one Mg adatom on free-standing monolayer h-BN with a four-atom hole (one N and its three neighbours) whose 6 rim atoms are replaced by O / RPBE on r²SCAN+rVV10 geometries (remark: the same calculation in r2SCAN+rVV10 missed its lab check; the saddle is unconfirmed) / transition-state energy for penetration relative to the free atom 1.35 eV / saddle-point energy for permeation through the sheet, relative to an adatom on the pristine sheet 1.30 eV
gas-phase reaction WHF3 → WF2 + HF / ωB97M(2)//PBE0-D3(BJ) (remark: not checked against measurements; spin-orbit coupling is treated only roughly; a ground state's spin is unsure) / reaction enthalpy ΔHr at T = 298 K 233.3 kJ mol⁻¹
bixbyite indium(III) oxide, P(O), spin state with total moment 1 μB for defect charge +2 and 0 μB for defect charge +1 / DFT-r2SCAN (remark: it has rearranged away from the named sites; one charge is never the lowest (negative U); such values missed their lab check) / Franck–Condon energy EFC in final charge state +2, from the ground-state geometry of initial charge state +1 0.69 eV / Huang–Rhys factor for lattice relaxation after the charge-state change +1 → +2, evaluated in charge state +2 21 / effective harmonic phonon energy of the q = +2 potential energy curve in the +2/+1 configuration coordinate diagram 26 meV / Franck–Condon energy EFC in final charge state +1, from the ground-state geometry of initial charge state +2 0.75 eV / Huang–Rhys factor for lattice relaxation after the charge-state change +2 → +1, evaluated in charge state +1 22 / effective harmonic phonon energy of the q = +1 potential energy curve in the +2/+1 configuration coordinate diagram 28 meV
gallium antimonide (GaSb) (space group F-43m), Sc_Ga at the ISF on the (111) plane, in the q = 0 charge state / PBEsol on r²SCAN geometries (remark: not checked against measurements) / E_seg at the site nearest the fault plane, negative for binding -0.127 eV
Si0.25Ge0.75 (001) surface, 2×1 reconstruction, no adsorbates, reaction SiH2Cl2(g) → SiHCl2* + H* (dissociative adsorption) at the two atoms of one dimer (bare Si and bare Si), periodic surface cell, 2.51 nm² / r²SCAN+rVV10 (remark: one random arrangement of the alloy) / interatomic distance of the newly created Si-Si bond in the reaction product 2.32 Å / bond distance of the new H-Si bond in the product state 1.49 Å
reaction HF + SiH2F(SiH3) → SiH2F2 + SiH4 in aqueous solution, un-ionized molecules at 1 M in pure water, without explicit solvation / PBE0-D3(BJ)/SMD//B3LYP-D4 (remark: checked against only a few measurements; the continuum hydrates HF too weakly) / reaction free energy at 25 °C -125.5 kJ mol⁻¹
anatase titania, (H(i)–N(O)) defect complex, charge +1, spin 1/2, about Cs symmetry, nucleus: O with 3 Ti at 1.83 to 2.01 Å, 4.28 Å from the atom with the most spin / r²SCAN on HSE06 geometries (remark: this charge is never the stable one) / electric quadrupole interaction constant eQV_zz/h of O-17 1.27 MHz / ∫(ρ↑ − ρ↓) dV over the atom's Voronoi cell 0.019 electrons
amorphous In-Ga-Zn oxide (In:Ga:Zn = 2:1:1), O atom (bonded to 1 In, 1 Ga and 2 Zn; 2.91 Å from the defect) at interstitial H (charge -1; as H on metal; nearest metals Zn at 1.6 Å, In at 2.0 Å, In at 2.4 Å, Zn at 2.8 Å and Ga at 3.7 Å) / DFT-r2SCAN (remark: such values missed their lab check; a learned potential made the glass; usually not the lowest form at this charge; includes a lasting rearrangement of the glass; the sign means little, as η is near 1) / ¹⁷O NMR quadrupolar coupling parameter C_Q -2.87 MHz / electric field gradient asymmetry parameter 0.96